Calculations on Sr2CrSbO6 (C2/m) (spins 120° spiral) with DFT-PBEsol yield a mean distance to the nearest neighbour of 2.084 Å.
With DFT-PBEsol, we obtain for AlB2N2Sb (Imm2) (on the lattice of AlB2N2As) a mean distance to the nearest neighbour of 1.797 Å and a mean distance from the Sb site to its 8 nearest neighbours of 2.531 Å.